Task: estimate the LDA result for S₂SeSn₇Te₄ [R3m, rhombohedral].
Answer: formation energy -0.32 eV per atom

Q: What does optB86b-vdW give for Cd₂Mg₃Se₆Zn [P3m1, trigonal] (remark: doubtful: it includes the strain energy of another functional's geometry)?
A: The formation energy is -0.92 eV per atom.

Q: What does LDA give for C₂MgSiZr₄ [P6̄m2, hexagonal] (remark: doubtful: it includes the strain energy of another functional's geometry)?
A: The formation energy is -0.68 eV per atom.

Q: What does r²SCAN give for Ga₄InP₄Sb [R3m, rhombohedral]?
A: The formation energy is -0.38 eV per atom.

Q: What does LDA give for MoPtTaZn [Pmmm, orthorhombic] (remark: doubtful: it includes the strain energy of another functional's geometry)?
A: The formation energy is -0.31 eV per atom.

Task: estimate the r2SCAN+D3(BJ) result for Al₂As₂In₃P₃ [R3m, rhombohedral].
Answer: formation energy -0.45 eV per atom

Task: estimate the PET-OMat-S (machine-learned potential) result for Cd₂S₃SeZn₂ [P3m1, trigonal].
Answer: formation energy -0.68 eV per atom

Task: estimate the MACE-MPA-0 (machine-learned potential) result for C₃Mo₂TiZr₃ [P3m1, trigonal].
Answer: formation energy -0.44 eV per atom

Task: estimate the r²SCAN result for ordered Sn₀.₂Ge₀.₄Si₀.₄ [Cm, monoclinic].
Answer: formation energy 0.07 eV per atom

Q: What does MS-B86bl give for AuCaGaSr [R3m, rhombohedral] (remark: doubtful: it includes the strain energy of another functional's geometry)?
A: The formation energy is -0.57 eV per atom.

Q: What does LDA give for NbNi₄ [I4/m, tetragonal]?
A: The formation energy is -0.23 eV per atom.

Q: What does HSE06 give for Cd4ZnSe5 [I-4m2]?
A: The formation energy is -0.78 eV per atom.